Calculated properties

Within HSE06, KPdH (space group Cmcm) is found to have a calculated widest gap near the Fermi level of 1.721 eV and a calculated gap between filled and empty levels of 1.721 eV.

Measurements on La2Sn2O7 (Fd-3m) find a band gap of 4.3 eV (pyrochlore). lanthanum stannate pyrochlore was studied in HISS, where its calculated widest gap near the Fermi level equals 5.595 eV and its calculated gap between filled and empty levels equals 5.595 eV.

Within HSE06+D3(BJ), a substitutional sulfur impurity at the selenium site (S<sub>Se</sub>) (site 1 of 5) in ordered MoSe<sub>1.25</sub>Te<sub>0.75</sub> (space group Cm) (20% S-doped) is found to have a calculated widest gap near the Fermi level of 1.148 eV and a calculated gap between filled and empty levels of 1.148 eV.

Measurements on undoped Al0.25Ga0.25In0.5P (alloy, F-43m) find a band gap of 2.25 eV (disordered alloy, at direct-indirect crossover composition). A neutral In-on-P antisite (next to 1 Al, 2 Ga and 1 In) in In2GaAlP4 (space group Pc) (32-atom cell) was studied in PBE0 (remark: doubtful: the moment doesn't fit the electron count, so bands are partly filled on this k-mesh), where its calculated widest gap near the Fermi level equals 0.362 eV, its calculated gap between filled and empty levels equals 0.000 eV, its net spin moment of the cell equals 1 μB and its largest spin moment on one atom equals 0.120 μB.

Within DD-PBE0, a substitutional sulfur impurity at the oxygen site (S<sub>O</sub>) (site 3 of 3) in dicalcium aluminate (Ca<sub>2</sub>Al<sub>2</sub>O<sub>5</sub>) (space group Ima2) (1 out of 20) is found to have a calculated widest gap near the Fermi level of 6.636 eV and a calculated gap between filled and empty levels of 6.636 eV.

The neutral selenium vacancy (V<sub>Se</sub>) (site 2 of 2) in AsSeS (space group P1) (supercell of 36 atoms) was studied in LC-ωPBE, where its calculated widest gap near the Fermi level equals 7.076 eV and its calculated gap between filled and empty levels equals 7.076 eV.

N substituting for O (site 3 of 6) in CuI2O6 (space group P21) (1 in 24) was studied in PBEsol+D3(BJ) (remark: doubtful: the run may have ended in a false, metastable or unconverged electronic or spin state), where its calculated widest gap near the Fermi level equals 1.423 eV and its calculated gap between filled and empty levels equals 0.190 eV.

Within HSE06, a substitutional aluminum impurity at the lead site (Al<sub>Pb</sub>) (site 1 of 4) in ordered PbSe<sub>0.375</sub>Te<sub>0.625</sub> (space group P-4m2) (1 out of 16) is found to have a calculated widest gap near the Fermi level of 0.655 eV and a calculated gap between filled and empty levels of 0.000 eV.

Within HSE06+D3, the neutral sulfur vacancy (V<sub>S</sub>) (site 2 of 5) in ordered GaSe<sub>0.375</sub>S<sub>0.625</sub> (space group P3m1) (supercell of 48 atoms) is found to have a calculated widest gap near the Fermi level of 1.149 eV and a calculated gap between filled and empty levels of 1.149 eV.

FrRb<sub>2</sub>Ag<sub>3</sub>Sb<sub>2</sub> (space group R-3m) was studied in PBEsol, where its calculated widest gap near the Fermi level equals 1.085 eV and its calculated gap between filled and empty levels equals 1.085 eV.

In substituting for Mg (site 2 of 2) in Mg2ZnS3 (space group Cc) (1 in 12) was studied in r²SCAN+D4, where its calculated widest gap near the Fermi level equals 2.388 eV and its calculated gap between filled and empty levels equals 0.146 eV.

Mg substituting for Tl (site 1 of 2) in RbScTl2I6 (space group R3) (1 in 6) was studied in r²SCAN, where its calculated widest gap near the Fermi level equals 2.270 eV and its calculated gap between filled and empty levels equals 0.000 eV.